Q: What does r²SCAN give for monoclinic Zr4C2O (C2/m, monoclinic)?
A: The volume per atom is 14.5 Å³/atom.

Q: What does HSE give for triclinic RbHg (P-1, triclinic)?
A: The volume per atom is 45.8 Å³/atom.

Task: estimate the GGA-PBEsol result for LaAl3O6 (C2/c).
Answer: volume per atom 12.9 Å³/atom

Q: What does GGA-PBEsol give for tetragonal LaPdMnGe2 (I-4m2, tetragonal)?
A: The volume per atom is 18.7 Å³/atom.